Crystal; System; Method; Remark; Result
gaseous AcOEt; name: ethyl acetate; G0W0@ωB97X-D3(BJ)//ωB97X-D3(BJ); -; "binding energy of occupied level 1 (counted from the highest, with levels of like energy grouped) 10.6 eV; binding energy of occupied level 2 (counted from the highest, with levels of like energy grouped) 11.3 eV; binding energy of occupied level 3 (counted from the highest, with levels of like energy grouped) 12.8 eV; binding energy of occupied level 4 (counted from the highest, with levels of like energy grouped) 13.0 eV; binding energy of occupied level 5 (counted from the highest, with levels of like energy grouped) 13.8 eV; binding energy of occupied level 6 (counted from the highest, with levels of like energy grouped) 14.0 eV"
gaseous NiHF; name: fluorohydridonickel; G0W0@ωB97X-D3(BJ)//ωB97X-D3(BJ); not checked against measurements; "binding energy of occupied level 1 (counted from the highest, with levels of like energy grouped) 11.7 eV; binding energy of occupied level 2 (counted from the highest, with levels of like energy grouped) 12.1 eV; binding energy of occupied level 3 (counted from the highest, with levels of like energy grouped) 12.5 eV; binding energy of occupied level 4 (counted from the highest, with levels of like energy grouped) 12.6 eV; binding energy of occupied level 5 (counted from the highest, with levels of like energy grouped) 13.1 eV; binding energy of occupied level 6 (counted from the highest, with levels of like energy grouped) 13.3 eV"
gaseous AsOBr2; name: dibromooxoarsenic; G0W0@ωB97X-D3(BJ)//ωB97X-D3(BJ); not checked against measurements; "binding energy of occupied level 1 (counted from the highest, with levels of like energy grouped) 10.2 eV; binding energy of occupied level 2 (counted from the highest, with levels of like energy grouped) 11.1 eV; binding energy of occupied level 3 (counted from the highest, with levels of like energy grouped) 11.2 eV; binding energy of occupied level 4 (counted from the highest, with levels of like energy grouped) 11.2 eV; binding energy of occupied level 5 (counted from the highest, with levels of like energy grouped) 11.5 eV; binding energy of occupied level 6 (counted from the highest, with levels of like energy grouped) 11.7 eV"
gaseous RuO3F2; name: difluorotrioxoruthenium; G0W0@ωB97X-D3(BJ)//ωB97X-D3(BJ); "not checked against measurements; spin-contaminated"; "binding energy of occupied level 1 (counted from the highest, with levels of like energy grouped) 13.1 eV; binding energy of occupied level 2 (counted from the highest, with levels of like energy grouped) 13.9 eV; binding energy of occupied level 3 (counted from the highest, with levels of like energy grouped) 13.9 eV; binding energy of occupied level 4 (counted from the highest, with levels of like energy grouped) 14.2 eV; binding energy of occupied level 5 (counted from the highest, with levels of like energy grouped) 14.2 eV; binding energy of occupied level 6 (counted from the highest, with levels of like energy grouped) 14.9 eV"
gaseous LaMe; name: methyllanthanum; G0W0@ωB97X-D3(BJ)//ωB97X-D3(BJ); not checked against measurements; "binding energy of occupied level 1 (counted from the highest, with levels of like energy grouped) 5.5 eV; binding energy of occupied level 2 (counted from the highest, with levels of like energy grouped) 8.9 eV; binding energy of occupied level 3 (counted from the highest, with levels of like energy grouped) 13.4 eV; binding energy of occupied level 4 (counted from the highest, with levels of like energy grouped) 20.9 eV; binding energy of occupied level 5 (counted from the highest, with levels of like energy grouped) 26.4 eV"
gaseous Ni(dmae)2; name: bis(2-dimethylaminoethoxo)nickel; G0W0@ωB97X-D3(BJ)//ωB97X-D3(BJ); not checked against measurements; "binding energy of occupied level 1 (counted from the highest, with levels of like energy grouped) 7.0 eV; binding energy of occupied level 2 (counted from the highest, with levels of like energy grouped) 7.5 eV; binding energy of occupied level 3 (counted from the highest, with levels of like energy grouped) 8.1 eV; binding energy of occupied level 4 (counted from the highest, with levels of like energy grouped) 8.5 eV; binding energy of occupied level 5 (counted from the highest, with levels of like energy grouped) 8.9 eV; binding energy of occupied level 6 (counted from the highest, with levels of like energy grouped) 8.9 eV"
gaseous SeEtF; name: ethylfluoroselenium; G0W0@ωB97X-D3(BJ)//ωB97X-D3(BJ); -; "binding energy of occupied level 1 (counted from the highest, with levels of like energy grouped) 9.0 eV; binding energy of occupied level 2 (counted from the highest, with levels of like energy grouped) 11.6 eV; binding energy of occupied level 3 (counted from the highest, with levels of like energy grouped) 13.4 eV; binding energy of occupied level 4 (counted from the highest, with levels of like energy grouped) 13.9 eV; binding energy of occupied level 5 (counted from the highest, with levels of like energy grouped) 14.5 eV; binding energy of occupied level 6 (counted from the highest, with levels of like energy grouped) 15.0 eV"
gaseous SnMe3(OAc); name: (acetato)trimethyltin; G0W0@ωB97X-D3(BJ)//ωB97X-D3(BJ); -; binding energy of occupied level 1 (counted from the highest, with levels of like energy grouped) 10.1 eV
gaseous NbOBr2; name: dibromooxoniobium; G0W0@ωB97X-D3(BJ)//ωB97X-D3(BJ); not checked against measurements; "binding energy of occupied level 1 (counted from the highest, with levels of like energy grouped) 9.1 eV; binding energy of occupied level 2 (counted from the highest, with levels of like energy grouped) 11.3 eV; binding energy of occupied level 3 (counted from the highest, with levels of like energy grouped) 11.4 eV; binding energy of occupied level 4 (counted from the highest, with levels of like energy grouped) 11.5 eV; binding energy of occupied level 5 (counted from the highest, with levels of like energy grouped) 11.7 eV; binding energy of occupied level 6 (counted from the highest, with levels of like energy grouped) 11.9 eV"
gaseous InF2I; name: difluoroiodoindium; G0W0@ωB97X-D3(BJ)//ωB97X-D3(BJ); -; binding energy of occupied level 1 (counted from the highest, with levels of like energy grouped) 10.9 eV
gaseous InCl2I; name: dichloroiodoindium; G0W0@ωB97X-D3(BJ)//ωB97X-D3(BJ); -; binding energy of occupied level 1 (counted from the highest, with levels of like energy grouped) 10.6 eV
gaseous GeCl2(SMe2); name: dichloro(dimethyl sulfide)germanium; G0W0@ωB97X-D3(BJ)//ωB97X-D3(BJ); -; "binding energy of occupied level 1 (counted from the highest, with levels of like energy grouped) 9.1 eV; binding energy of occupied level 2 (counted from the highest, with levels of like energy grouped) 10.6 eV; binding energy of occupied level 3 (counted from the highest, with levels of like energy grouped) 11.0 eV; binding energy of occupied level 4 (counted from the highest, with levels of like energy grouped) 11.5 eV; binding energy of occupied level 5 (counted from the highest, with levels of like energy grouped) 11.7 eV; binding energy of occupied level 6 (counted from the highest, with levels of like energy grouped) 12.4 eV"
gaseous SiHMe2; name: hydridodimethylsilicon; G0W0@ωB97X-D3(BJ)//ωB97X-D3(BJ); not checked against measurements; "binding energy of occupied level 1 (counted from the highest, with levels of like energy grouped) 7.9 eV; binding energy of occupied level 2 (counted from the highest, with levels of like energy grouped) 11.4 eV; binding energy of occupied level 3 (counted from the highest, with levels of like energy grouped) 11.6 eV; binding energy of occupied level 4 (counted from the highest, with levels of like energy grouped) 11.8 eV; binding energy of occupied level 5 (counted from the highest, with levels of like energy grouped) 14.2 eV; binding energy of occupied level 6 (counted from the highest, with levels of like energy grouped) 14.6 eV"
gaseous BF(OH); name: fluoro(hydroxo)boron; G0W0@ωB97X-D3(BJ)//ωB97X-D3(BJ); not checked against measurements; "binding energy of occupied level 1 (counted from the highest, with levels of like energy grouped) 9.4 eV; binding energy of occupied level 2 (counted from the highest, with levels of like energy grouped) 14.1 eV; binding energy of occupied level 3 (counted from the highest, with levels of like energy grouped) 15.4 eV; binding energy of occupied level 4 (counted from the highest, with levels of like energy grouped) 15.8 eV; binding energy of occupied level 5 (counted from the highest, with levels of like energy grouped) 16.2 eV; binding energy of occupied level 6 (counted from the highest, with levels of like energy grouped) 16.9 eV"
gaseous BH(NMe2)2; name: bis(dimethylamino)borane; G0W0@ωB97X-D3(BJ)//ωB97X-D3(BJ); -; "binding energy of occupied level 1 (counted from the highest, with levels of like energy grouped) 8.1 eV; binding energy of occupied level 2 (counted from the highest, with levels of like energy grouped) 9.9 eV; binding energy of occupied level 3 (counted from the highest, with levels of like energy grouped) 12.0 eV; binding energy of occupied level 4 (counted from the highest, with levels of like energy grouped) 12.5 eV; binding energy of occupied level 5 (counted from the highest, with levels of like energy grouped) 13.1 eV; binding energy of occupied level 6 (counted from the highest, with levels of like energy grouped) 13.9 eV"
gaseous Nb(OH); name: hydroxoniobium; G0W0@ωB97X-D3(BJ)//ωB97X-D3(BJ); not checked against measurements; "binding energy of occupied level 1 (counted from the highest, with levels of like energy grouped) 6.9 eV; binding energy of occupied level 2 (counted from the highest, with levels of like energy grouped) 7.0 eV; binding energy of occupied level 3 (counted from the highest, with levels of like energy grouped) 7.3 eV; binding energy of occupied level 4 (counted from the highest, with levels of like energy grouped) 11.8 eV; binding energy of occupied level 5 (counted from the highest, with levels of like energy grouped) 12.1 eV; binding energy of occupied level 6 (counted from the highest, with levels of like energy grouped) 16.1 eV"
gaseous Ru(chd)(CO)2; name: dicarbonyl(1,3-cyclohexadiene)ruthenium; G0W0@ωB97X-D3(BJ)//ωB97X-D3(BJ); not checked against measurements; "binding energy of occupied level 1 (counted from the highest, with levels of like energy grouped) 8.0 eV; binding energy of occupied level 2 (counted from the highest, with levels of like energy grouped) 8.4 eV; binding energy of occupied level 3 (counted from the highest, with levels of like energy grouped) 8.5 eV; binding energy of occupied level 4 (counted from the highest, with levels of like energy grouped) 8.8 eV; binding energy of occupied level 5 (counted from the highest, with levels of like energy grouped) 9.7 eV; binding energy of occupied level 6 (counted from the highest, with levels of like energy grouped) 11.3 eV"
gaseous TeHCl; name: chlorohydridotellurium; G0W0@ωB97X-D3(BJ)//ωB97X-D3(BJ); -; binding energy of occupied level 1 (counted from the highest, with levels of like energy grouped) 8.8 eV
gaseous GaMe2(SiMe3); name: dimethyl(trimethylsilyl)gallium; G0W0@ωB97X-D3(BJ)//ωB97X-D3(BJ); -; binding energy of occupied level 1 (counted from the highest, with levels of like energy grouped) 8.5 eV
gaseous SiCl3(dmae); name: trichloro(2-dimethylaminoethoxy)silane; G0W0@ωB97X-D3(BJ)//ωB97X-D3(BJ); -; "binding energy of occupied level 1 (counted from the highest, with levels of like energy grouped) 9.0 eV; binding energy of occupied level 2 (counted from the highest, with levels of like energy grouped) 11.3 eV; binding energy of occupied level 3 (counted from the highest, with levels of like energy grouped) 11.4 eV; binding energy of occupied level 4 (counted from the highest, with levels of like energy grouped) 11.7 eV; binding energy of occupied level 5 (counted from the highest, with levels of like energy grouped) 12.0 eV; binding energy of occupied level 6 (counted from the highest, with levels of like energy grouped) 12.1 eV"
gaseous Al(MeCp)Me; name: methyl(methylcyclopentadienyl)aluminium; G0W0@ωB97X-D3(BJ)//ωB97X-D3(BJ); not checked against measurements; "binding energy of occupied level 1 (counted from the highest, with levels of like energy grouped) 6.3 eV; binding energy of occupied level 2 (counted from the highest, with levels of like energy grouped) 8.7 eV; binding energy of occupied level 3 (counted from the highest, with levels of like energy grouped) 9.1 eV; binding energy of occupied level 4 (counted from the highest, with levels of like energy grouped) 9.3 eV; binding energy of occupied level 5 (counted from the highest, with levels of like energy grouped) 10.4 eV; binding energy of occupied level 6 (counted from the highest, with levels of like energy grouped) 11.1 eV"
gaseous SbMe2(SMe); name: (methanethiolato)dimethylantimony; G0W0@ωB97X-D3(BJ)//ωB97X-D3(BJ); -; binding energy of occupied level 1 (counted from the highest, with levels of like energy grouped) 8.6 eV
gaseous RhCp(vtms)(CO); name: carbonyl(cyclopentadienyl)(vinyltrimethylsilane)rhodium; G0W0@ωB97X-D3(BJ)//ωB97X-D3(BJ); not checked against measurements; "binding energy of occupied level 1 (counted from the highest, with levels of like energy grouped) 7.4 eV; binding energy of occupied level 2 (counted from the highest, with levels of like energy grouped) 8.2 eV; binding energy of occupied level 3 (counted from the highest, with levels of like energy grouped) 8.9 eV; binding energy of occupied level 4 (counted from the highest, with levels of like energy grouped) 9.3 eV; binding energy of occupied level 5 (counted from the highest, with levels of like energy grouped) 9.3 eV; binding energy of occupied level 6 (counted from the highest, with levels of like energy grouped) 10.4 eV"
gaseous TeH(NMe2); name: (dimethylamido)hydridotellurium; G0W0@ωB97X-D3(BJ)//ωB97X-D3(BJ); -; binding energy of occupied level 1 (counted from the highest, with levels of like energy grouped) 8.3 eV